Calculations on Hf substituting for Al in ordered Sc₀.₁₂₅Al₀.₈₇₅N in Cm, #8 (an ordered alloy, on the 2a site with 4 N neighbours at a mean 1.91 Å) with DFT-HSE06 yield a r_min(Hf–N), charge state q = +1 of 2.03 Å, an off-center displacement of Hf (charge state +1) of 0.05 Å, a r_min(Hf–N), charge state q = 0 of 2.06 Å, an off-center displacement of Hf (charge state 0) of 0.19 Å, a r_min(Hf–N), charge state q = -1 of 2.07 Å and an off-center displacement of Hf (charge state -1) of 0.31 Å.
Calculations on Hf on Al's site in wurtzite AlN in P63mc with DFT-HSE06 yield a r_min(Hf–N), charge state q = +1 of 2.02 Å, an off-center displacement of Hf (charge state +1) of 0.07 Å, a r_min(Hf–N), charge state q = 0 of 2.03 Å, an off-center displacement of Hf (charge state 0) of 0.16 Å, a r_min(Hf–N), charge state q = -1 of 2.11 Å and an off-center displacement of Hf (charge state -1) of 0.37 Å.
Calculations on Hf on Si's site in β-Si3N4 in P63/m with DFT-r2SCAN (remark: this charge state isn't settled) yield a r_min(Hf–N), charge state q = +1 of 1.96 Å and an off-center displacement of Hf (charge state +1) of 0.15 Å.
Calculations on Hf on B's site in h-BN in P63/mmc with DFT-HSE06 yield a r_min(Hf–N), charge state q = +1 of 1.93 Å, an off-center displacement of Hf (charge state +1) of 1.08 Å, a r_min(Hf–N), charge state q = 0 of 1.96 Å, an off-center displacement of Hf (charge state 0) of 1.15 Å, a r_min(Hf–N), charge state q = -1 of 2.00 Å and an off-center displacement of Hf (charge state -1) of 1.23 Å.
Calculations on Hf substituting for Y in Al3 N4 Y1 in Cm, #8 (an ordered alloy) with DFT-r2SCAN yield a r_min(Hf–N), charge state q = +1 of 1.98 Å and an off-center displacement of Hf (charge state +1) of 0.01 Å.
Calculations on Hf substituting for B in Al7 B1 N8 in Cm, #8 (an ordered alloy) with DFT-HSE06 yield a r_min(Hf–N), charge state q = +1 of 2.05 Å, an off-center displacement of Hf (charge state +1) of 0.17 Å, a r_min(Hf–N), charge state q = -1 of 2.04 Å and an off-center displacement of Hf (charge state -1) of 0.20 Å.